Simulation summary

formula & symmetry & case & functional & remark & result \\
\hline
AlBr adsorbed on the (110) facet of Al3Ti with Al as the terminating layer & - & - & optB88-vdW//rev-vdW-DF2 & the same calculation in rev-vdW-DF2 missed its lab check & adsorption energy (negative if bound) -2.02 eV; formation energy (against Al(s), HBr(g) and H2(g)) -1.83 eV \\
the aqueous half-reaction [Cu(CH4N2O)(H2O)5]²⁺ + e⁻ ⇌ [Cu(CH4N2O)(H2O)2]⁺ + 3 H2O & - & ligand, in any protonation state: urea & ωB97M-V/SMD//B3LYP-D4 with 12 explicit outer waters & the method's mean absolute error on like measurements is 0.19 V & standard reduction potential vs SHE 0.21 V \\
SiCl3CH3* dissociation to SiCl2CH3* + Cl* over the hexagonal MoSi2(10-11) surface with Si termination & - & - & rev-vdW-DF2 & not checked against measurements & reaction energy (each species adsorbed separately) -0.68 eV \\
gas-phase negative ion formation via e⁻ + InOBr → InBr + O⁻ & - & - & B2GP-PLYP-D3(BJ)//ωB97X-D3(BJ) & not checked against measurements & thermochemical threshold energy at 0 K 0.86 eV \\
gaseous MnF3 & - & - & PBE0-D3(BJ) & - & dipole moment 1.39 D; HOMO energy -9.75 eV; theoretical HOMO-LUMO gap 5.01 eV; zero-point energy 16.3 kJ/mol; standard entropy at 298 K 314 J/(mol K); harmonic wavenumber of the strongest infrared band 780 cm-1 \\
CH3C(O)NC* dissociation into CH3CO* and CN* on Rh(111) & - & - & RPBE//rev-vdW-DF2 & - & activation barrier from the adsorbed reactant 1.33 eV \\
clean RuAl(110) & - & C atom (bonded to 2 H, C and S) of intact adsorbed BuSH, surface coverage 1.00 nm⁻² & r²SCAN ΔSCF on r²SCAN+rVV10 geometries & its lab check passed, but had no case like this; at best metastable, as a reacted form is lower & core-level C 1s binding energy (from the Fermi level, calibrated to one measured line) 284.99 eV \\
HfSiO4 & I41/amd & vacancy of Hf, charge -4, atom: Si with 4 O at 1.58 to 1.66 Å, 3.0 Å from the defect & PBEsol ΔSCF on r²SCAN geometries & such values missed their lab check; the frozen core may make Si's shifts 10 to 20% too large & core-level Si 2p binding-energy shift (relative to the perfect crystal) -1.62 eV \\
splitting of CH3CH(CH3)NCHCH* into CH3CH(CH3)N* + C2H2* on the mixed nickel/silicon-terminated NiSi(111) surface & - & - & harmonic transition-state theory on r²SCAN+rVV10//rev-vdW-DF2 & the same calculation in rev-vdW-DF2 missed its lab check on barriers; the surface itself rearranges & log10 of the forward rate constant in s⁻¹ (200 °C) -1.6; log10 of the forward rate constant in s⁻¹ (300 °C) 0.9; log10 of the forward rate constant in s⁻¹ (400 °C) 2.6; log10 of the backward rate constant in s⁻¹ (300 °C, per site at unit coverages) -1.7 \\
the gas-phase dissociative ionization e⁻ + Sb(OH)2 → Sb(OH)⁺ + OH + 2 e⁻ & - & - & CCSD(T)//ωB97X-D3(BJ) & not checked against measurements & thermochemical threshold energy at 0 K 11.37 eV \\
gallium nitride & - & gallium-on-nitrogen antisite defect (GaN), overall spin moment 0 μB when the defect charge is +4, 1 μB when it is +3 & hybrid DFT (HSE06) & one charge is never the lowest (negative U) & transition level above valence band (+4/+3) 1.01 eV; transition level below conduction band (+4/+3) 2.20 eV \\
SiOCH, modeled as methylated amorphous SiO2 with 2.8 Si-CH3 and 1.4 OH per nm² & - & (2,4-dimethylpentadienyl)(ethylcyclopentadienyl)ruthenium adsorbed on a full inhibitor layer of (dimethylamino)trimethylsilane (bound by SiMe3(NMe2) + H* → SiC3H9* + C2H7N; 0.7 per nm²), 1.45 nm² of surface per supercell & r²SCAN+rVV10 & one patch of a glass that a learned potential made; the slab may have a lower form & shortest distance from the molecule's Ru to the surface's H 3.08 Å; height of the precursor's Ru above the undisturbed layer's top heavy atom 0.2 Å; net Bader charge of the adsorbed molecule 0.02 e \\